First-principles data

r²SCAN+rVV10 predicts that SrAu5Zn [I-4m2] (remark: doubtful: the k-mesh, or the interpolation on it, may be too coarse) has a mean density of states in a window of roughly ±0.2 eV centred on EF of 0.355 states/eV per atom.